First-principles data

O vacancy with added F near the interface of monoclinic HfO2(001) on amorphous SiO2, at a depth of 0.6 Å in amorphous SiO2 from interface 1 / DFT-HSE06 (remark: one site in one model; not checked against measurements) / binding energy (positive if bound) relative to interstitial F 4.7 Å into the amorphous SiO2 (Fermi level at the VBM of monoclinic HfO2): 2.52 eV / binding energy (positive if bound) relative to interstitial F 4.7 Å into the amorphous SiO2 (Fermi level at mid-gap of monoclinic HfO2): 2.52 eV